DFT results

At the r2SCAN level, YHfRu2 in P4/mmm shows a worst-axis ρ_0λ of 12.3 ×10⁻¹⁶ Ω m².

According to r2SCAN, SrRh2SnAs in P4/nmm has a worst-axis ρ_0λ of 26.0 ×10⁻¹⁶ Ω m².